Ca2LaNi2 [C2/c] by r2SCAN -> interband contribution to ε_2 at 0.5 eV 50, interband contribution to ε_2 at 0.75 eV 44, interband contribution to ε_2 at 1 eV 33, interband contribution to ε_2 at 1.25 eV 25, interband contribution to ε_2 at 1.5 eV 22, interband contribution to ε_2 at 2 eV 15
LaPtZn [P-62m] by r2SCAN -> interband contribution to ε_2 at 3 eV 8.1, interband contribution to ε_2 at 5 eV 8.2
hexagonal BaIr2Al9 [P6/mmm] by r2SCAN -> interband contribution to ε_2 at 3 eV 19, interband contribution to ε_2 at 5 eV 7.1
Pd4Au3Zn2 [C2/m] by r2SCAN -> interband contribution to ε_2 at 3 eV 10, interband contribution to ε_2 at 5 eV 5.3
Pd3Ga2 [I4/mmm] by r2SCAN -> interband contribution to ε_2 at 3 eV 7.6, interband contribution to ε_2 at 5 eV 6.1
tetragonal Ba2ScO4 [I4/mmm] by r2SCAN -> interband contribution to ε_2 at 0.5 eV 6.6, interband contribution to ε_2 at 0.75 eV 7.6, interband contribution to ε_2 at 1 eV 4.5, interband contribution to ε_2 at 1.25 eV 2.8, interband contribution to ε_2 at 1.5 eV 4.0, interband contribution to ε_2 at 2 eV 0.40
tetragonal Ru2ZrSn [P4/mmm] by r2SCAN -> interband contribution to ε_2 at 3 eV 20, interband contribution to ε_2 at 5 eV 15
tetragonal ScMg2Rh [I4/mmm] by r2SCAN -> interband contribution to ε_2 at 0.5 eV 72, interband contribution to ε_2 at 0.75 eV 80, interband contribution to ε_2 at 1 eV 39, interband contribution to ε_2 at 1.25 eV 25, interband contribution to ε_2 at 1.5 eV 18, interband contribution to ε_2 at 2 eV 12
Rb2NaZnF6 [Fm-3m] by r2SCAN -> interband contribution to ε_2 at 0.5 eV 0.34, interband contribution to ε_2 at 0.75 eV 0.18, interband contribution to ε_2 at 1 eV 3.5, interband contribution to ε_2 at 1.25 eV 1.5, interband contribution to ε_2 at 1.5 eV 0.34, interband contribution to ε_2 at 2 eV 0.01
ScNb2C3 [Pnma] by r2SCAN -> interband contribution to ε_2 at 0.5 eV 75, interband contribution to ε_2 at 0.75 eV 29, interband contribution to ε_2 at 1 eV 15, interband contribution to ε_2 at 1.25 eV 11, interband contribution to ε_2 at 1.5 eV 9.8, interband contribution to ε_2 at 2 eV 12
cubic Mn6Ga2CN [Fm-3m] by r2SCAN -> interband contribution to ε_2 at 3 eV 15, interband contribution to ε_2 at 5 eV 10
hexagonal Sc3Ni2In4 [P-6] by r2SCAN -> interband contribution to ε_2 at 3 eV 16, interband contribution to ε_2 at 5 eV 9.6
cubic ScHfMn4 [F-43m] by r2SCAN -> interband contribution to ε_2 at 0.5 eV 35, interband contribution to ε_2 at 0.75 eV 37, interband contribution to ε_2 at 1 eV 44, interband contribution to ε_2 at 1.25 eV 39, interband contribution to ε_2 at 1.5 eV 32, interband contribution to ε_2 at 2 eV 21
rhombohedral Rh4B3 [R-3m] by r2SCAN -> interband contribution to ε_2 at 3 eV 14, interband contribution to ε_2 at 5 eV 9.8
tetragonal YTi2Co3 [P4/mmm] by r2SCAN -> interband contribution to ε_2 at 0.5 eV 35, interband contribution to ε_2 at 0.75 eV 29, interband contribution to ε_2 at 1 eV 19, interband contribution to ε_2 at 1.25 eV 15, interband contribution to ε_2 at 1.5 eV 20, interband contribution to ε_2 at 2 eV 21
tetragonal Ni3Pt2Au [P4/mmm] by r2SCAN -> interband contribution to ε_2 at 0.5 eV 109, interband contribution to ε_2 at 0.75 eV 57, interband contribution to ε_2 at 1 eV 41, interband contribution to ε_2 at 1.25 eV 35, interband contribution to ε_2 at 1.5 eV 29, interband contribution to ε_2 at 2 eV 18